{"formula": "Ba4PtO6", "sg": "R-3c, no. 167", "case": "put: acceptor, on: cation, density: 19, kelvin: 700, level: hse06-edges", "xc": "py-sc-fermi, on r2SCAN's energies with HSE06's band edges", "log₁₀ of the hole density p (cm⁻³) at 700 K": 17.3, "Fermi level relative to the VBM at 700 K [eV]": 0.41}